Simulation summary

Within r²SCAN, a Zn atom (bonded to 4 O; 3.76 Å from the defect) at an O vacancy (charge 0; the missing O was bonded to 1 In and 3 Zn; nearest metals Zn at 1.7 Å, Zn at 1.9 Å, In at 2.0 Å, Zn at 2.5 Å and Ga at 3.5 Å) in amorphous InGaZnO4 (remark: not checked against measurements; a learned potential made the glass; it may ionize in a larger cell; with the core hole its sign may differ) is found to have an initial-state Zn 1s binding-energy shift (relative to its element's mean in the defect-free film) of 0.10 eV and an initial-state Zn 1s binding-energy shift (relative to the same atom without the defect) of 0.30 eV.